DFT results

α-cristobalite SiO2(101) with 4.9 single silanols per nm², reaction O-SiH(NMe2)2* + NH2 → O-SiH(NMe2)(NMeCH2)* + NH3 (hydrogen abstraction by a radical; following O-H* + SiH(NMe2)3 → O-SiH(NMe2)2* + HNMe2; the grafted Si is bonded to one O of the surface), 1.63 nm² cell
functional: r²SCAN+rVV10
remark: charges from the smooth valence density
Bader charge of the reacting C atom at the transition state: 0.41 e
Bader charge of the reacting H atom at the transition state: 0.18 e
Bader charge of the reacting N atom at the transition state: -0.99 e

bare Ru(0001) surface, reaction Ru(EtCp)2 → C14H17Ru* + H* (by C-H scission; Ru(EtCp)2 = bis(ethylcyclopentadienyl)ruthenium) at a full inhibitor layer of methoxytrimethylsilane (bound by SiMe3(OMe) → SiC4H11O* + ½ H2; 2.5 per nm²), supercell area of 1.57 nm²
functional: r²SCAN+rVV10
remark: an unconfirmed saddle
Bader charge of the reacting C atom at the transition state: -0.14 e
Bader charge of the reacting H atom at the transition state: 0.00 e

bare W(110) surface, reaction C4H11OSi* + H2O → SiMe3(OMe) + OH* at a full inhibitor layer of methoxytrimethylsilane (bound by SiMe3(OMe) → SiC4H11O* + ½ H2; 2.7 per nm²), supercell area of 1.48 nm²
functional: r²SCAN+rVV10
remark: some of the layer's molecules broke further as it was packed
Bader charge of the reacting C atom at the transition state: -1.24 e
Bader charge of the reacting H atom at the transition state: 0.49 e

bare Cu(111) surface, reaction BuCCH → C6H9* + H* (by C-H scission; BuCCH = 1-hexyne), supercell area of 0.88 nm²
functional: r²SCAN+rVV10
Bader charge of the reacting C atom at the transition state: -0.46 e
Bader charge of the reacting H atom at the transition state: -0.05 e

otherwise H-covered 4H-SiC(000-1), reaction SiH3* → SiH2* + H* (decomposition of an adsorbed fragment; the group's H moves to a surface C atom that is two bonds from its site) at two neighbouring top atoms (C-SiH3 and bare C), 0.98 nm² cell
functional: r²SCAN+rVV10
Bader charge of the reacting C atom at the transition state: -2.30 e
Bader charge of the reacting Si atom at the transition state: 2.46 e
Bader charge of the reacting H atom at the transition state: -0.30 e

bare Mo(110) surface, reaction Ru(EtCp)2 → C14H17Ru* + H* (by C-H scission; Ru(EtCp)2 = bis(ethylcyclopentadienyl)ruthenium) at a full inhibitor layer of butanal (bound by butanal → C4H7O* + ½ H2; 5.9 per nm²), less one molecule per cell,, supercell area of 1.54 nm²
functional: r²SCAN+rVV10
Bader charge of the reacting C atom at the transition state: -0.23 e
Bader charge of the reacting H atom at the transition state: -0.26 e

bare (100) face of TiN, reaction Mo(PhEt)2 → C16H19Mo* + H* (by C-H scission, on the surface's metal atoms; Mo(PhEt)2 = bis(ethylbenzene)molybdenum) at a full inhibitor layer of aniline (bound by aniline → C6H6N* + ½ H2; 4.5 per nm²), less one molecule per cell,, supercell area of 1.78 nm²
functional: r²SCAN+rVV10
remark: other bonds change too
Bader charge of the reacting C atom at the transition state: -0.39 e
Bader charge of the reacting H atom at the transition state: 0.43 e

bare Pt(111), reaction Hf(NMe2)4 → C8H23HfN4* + H* (by C-H scission; Hf(NMe2)4 = tetrakis(dimethylamido)hafnium) at a full inhibitor layer of 3-hexyne (bound by hexyne → C6H9* + ½ H2; 3.0 per nm²), less one molecule per cell,, 1.67 nm² cell
functional: r²SCAN+rVV10
Bader charge of the reacting C atom at the transition state: 0.60 e
Bader charge of the reacting H atom at the transition state: -0.04 e